Computed values

Al₃As₂Sb (space group P3m1, #156) | revPBE+D3(BJ) | elastic tensor component C13 35.69 GPa | elastic tensor component C33 137.2 GPa | elastic tensor component C44 32.86 GPa | isotropic Poisson ratio (VRH) 0.267 | estimated Vickers hardness (empirical correlation) 5.710 GPa | polycrystalline longitudinal elastic wave velocity vl 5.426 km s⁻¹